HSE06 on r2SCAN geometries gives a metal with a share of the trapped electrons at interstitial H (charge -1; with two electrons trapped on metals) in amorphous indium gallium oxide with an atomic In:Ga ratio of 2:1 (remark: such values missed their lab check; a learned potential made the glass; most sites may ionize in a larger cell; some sites aren't minima in HSE06; most sites include a lasting rearrangement of the glass; most sites are probably less stable than at charge +1) a magnitude of the ⁷¹Ga quadrupole coupling constant C_Q, averaged over 10 sites where the metal is Ga of 18.3 MHz, a ⁷¹Ga QCC magnitude (C_Q), min. of 10 sites where the metal is Ga of 6.0 MHz, a magnitude of the strongest ⁷¹Ga NMR quadrupolar coupling C_Q among 10 such Ga sites of 33.8 MHz and a std. dev. (1σ) of abs(C_Q) for ⁷¹Ga over 10 sites where the atom is Ga of 8.9 MHz.

r²SCAN predicts that a metal with a share of the trapped electrons at an O vacancy (charge 0) in amorphous indium gallium oxide with an atomic In:Ga ratio of 1:5 (remark: such values missed their lab check; a learned potential made the glass; some sites include a lasting rearrangement of the glass) has a magnitude of the ⁷¹Ga quadrupole coupling constant C_Q, averaged over 50 sites where the metal is Ga of 22.0 MHz, a ⁷¹Ga QCC magnitude (C_Q), min. of 50 sites where the metal is Ga of 9.2 MHz, a magnitude of the strongest ⁷¹Ga NMR quadrupolar coupling C_Q among 50 such Ga sites of 35.3 MHz, a std. dev. (1σ) of abs(C_Q) for ⁷¹Ga over 50 sites where the atom is Ga of 6.0 MHz, a mean magnitude of the ⁷¹Ga quadrupole coupling constant C_Q over the 40 sites bonded to 3 O of 22.5 MHz and a mean magnitude of the ⁷¹Ga quadrupole coupling constant C_Q over the 10 sites bonded to 4 O of 20.3 MHz.

r²SCAN gives the metal atom (of those within 4 Å) whose 1s level changes most at an O vacancy (charge +2) in amorphous indium gallium oxide with an atomic In:Ga ratio of 1:1 (remark: such values missed their lab check; a learned potential made the glass; some sites include a lasting rearrangement of the glass) a magnitude of the ⁷¹Ga quadrupole coupling constant C_Q, averaged over 11 sites where the metal is Ga of 21.6 MHz, a ⁷¹Ga QCC magnitude (C_Q), min. of 11 sites where the metal is Ga of 7.8 MHz, a magnitude of the strongest ⁷¹Ga NMR quadrupolar coupling C_Q among 11 such Ga sites of 35.8 MHz, a std. dev. (1σ) of abs(C_Q) for ⁷¹Ga over 11 sites where the atom is Ga of 9.4 MHz, a mean magnitude of the ⁷¹Ga quadrupole coupling constant C_Q over the 5 sites bonded to 4 O of 26.3 MHz and a mean magnitude of the ⁷¹Ga quadrupole coupling constant C_Q over the 6 sites bonded to 5 O of 17.6 MHz.

r²SCAN predicts that a metal with a share of the trapped electrons at interstitial H (charge -1; with two electrons trapped on metals) in amorphous gallium zinc oxide with an atomic Ga:Zn ratio of 1:5 (remark: such values missed their lab check; a learned potential made the glass; some sites may ionize in a larger cell; most sites include a lasting rearrangement of the glass; most sites are probably less stable than at charge +1) has a magnitude of the ⁷¹Ga quadrupole coupling constant C_Q, averaged over 11 sites where the metal is Ga of 22.3 MHz, a ⁷¹Ga QCC magnitude (C_Q), min. of 11 sites where the metal is Ga of 8.8 MHz, a magnitude of the strongest ⁷¹Ga NMR quadrupolar coupling C_Q among 11 such Ga sites of 28.6 MHz and a std. dev. (1σ) of abs(C_Q) for ⁷¹Ga over 11 sites where the atom is Ga of 5.5 MHz.

LAK on r2SCAN geometries predicts that the nearest metal to an H on metal at an O vacancy holding two H (charge 0) in non-crystalline In–Ga–Zn oxide with [In]:[Ga]:[Zn] = 1:3:6 (remark: such values missed their lab check; a learned potential made the glass; some sites include a lasting rearrangement of the glass) has a magnitude of the ⁷¹Ga quadrupole coupling constant C_Q, averaged over 7 sites where the metal is Ga of 18.7 MHz, a ⁷¹Ga QCC magnitude (C_Q), min. of 7 sites where the metal is Ga of 8.3 MHz, a magnitude of the strongest ⁷¹Ga NMR quadrupolar coupling C_Q among 7 such Ga sites of 30.8 MHz and a std. dev. (1σ) of abs(C_Q) for ⁷¹Ga over 7 sites where the atom is Ga of 8.2 MHz.

LAK on r2SCAN geometries predicts that the nearest metal to an H on metal at an O vacancy holding one H (charge +1) in non-crystalline In–Ga–Zn oxide with [In]:[Ga]:[Zn] = 2:3:1 (remark: such values missed their lab check; a learned potential made the glass; some sites include a lasting rearrangement of the glass) has a magnitude of the ⁷¹Ga quadrupole coupling constant C_Q, averaged over 20 sites where the metal is Ga of 18.9 MHz, a ⁷¹Ga QCC magnitude (C_Q), min. of 20 sites where the metal is Ga of 2.9 MHz, a magnitude of the strongest ⁷¹Ga NMR quadrupolar coupling C_Q among 20 such Ga sites of 29.7 MHz, a std. dev. (1σ) of abs(C_Q) for ⁷¹Ga over 20 sites where the atom is Ga of 7.4 MHz, a mean magnitude of the ⁷¹Ga quadrupole coupling constant C_Q over the 13 sites bonded to 3 O and 1 H of 16.4 MHz and a mean magnitude of the ⁷¹Ga quadrupole coupling constant C_Q over the 7 sites bonded to 4 O and 1 H of 23.4 MHz.

r²SCAN predicts that the nearest metal to an H on metal at interstitial H (charge -1) in amorphous Ga-Zn oxide (Ga:Zn = 1:1) (remark: such values missed their lab check; a learned potential made the glass; some sites include a lasting rearrangement of the glass; most sites probably have a lower form) has a magnitude of the ⁷¹Ga quadrupole coupling constant C_Q, averaged over 9 sites where the metal is Ga of 26.0 MHz, a ⁷¹Ga QCC magnitude (C_Q), min. of 9 sites where the metal is Ga of 13.2 MHz, a magnitude of the strongest ⁷¹Ga NMR quadrupolar coupling C_Q among 9 such Ga sites of 38.1 MHz and a std. dev. (1σ) of abs(C_Q) for ⁷¹Ga over 9 sites where the atom is Ga of 9.8 MHz.

LAK on r2SCAN geometries predicts that the nearest metal to an H on metal at interstitial H (charge -1) in InGaZnO4 in a low-density amorphous state at 5.53 g/cm³ (remark: such values missed their lab check; a learned potential made the glass; most sites include a lasting rearrangement of the glass; most sites probably have a lower form) has a magnitude of the ⁷¹Ga quadrupole coupling constant C_Q, averaged over 8 sites where the metal is Ga of 22.6 MHz, a ⁷¹Ga QCC magnitude (C_Q), min. of 8 sites where the metal is Ga of 7.5 MHz, a magnitude of the strongest ⁷¹Ga NMR quadrupolar coupling C_Q among 8 such Ga sites of 34.0 MHz, a std. dev. (1σ) of abs(C_Q) for ⁷¹Ga over 8 sites where the atom is Ga of 9.6 MHz and a mean magnitude of the ⁷¹Ga quadrupole coupling constant C_Q over the 4 sites bonded to 3 O and 1 H of 30.3 MHz.

LAK on r2SCAN geometries gives a metal with a share of the trapped electrons at an O vacancy (charge 0) in non-crystalline In–Ga–Zn oxide with [In]:[Ga]:[Zn] = 2:1:1 (remark: such values missed their lab check; a learned potential made the glass; some sites may ionize in a larger cell) a magnitude of the strongest ⁷¹Ga NMR quadrupolar coupling C_Q among 21 such Ga sites of 33.2 MHz, a std. dev. (1σ) of abs(C_Q) for ⁷¹Ga over 21 sites where the atom is Ga of 5.6 MHz, a mean magnitude of the ⁷¹Ga quadrupole coupling constant C_Q over the 18 sites bonded to 3 O of 20.6 MHz and a mean magnitude of the ⁷¹Ga quadrupole coupling constant C_Q over the 3 sites bonded to 4 O of 17.4 MHz.